We ran DFT-r2SCAN on GdFeO3-type BiMnO₃ and found that its mass per unit volume is 8.73 g/cm³, its formation energy ΔE_cp relative to the most competing phases is 47 meV per atom, its energy of cohesion is 4.47 eV atom⁻¹ and its DOS at E_F is 0.14 per eV per atom. Measurements on BiMnO3 (perovskite) find a density of 8.43 g/cm³ (from unit-cell volume).
We ran DFT-r2SCAN on LaMg₁₀Pd₂ [Fmmm, No. 69] and found that its mass per unit volume is 3.47 g/cm³, its formation energy ΔE_cp relative to the most competing phases is 39 meV per atom, its energy of cohesion is 2.52 eV atom⁻¹ and its DOS at E_F is 0.49 per eV per atom.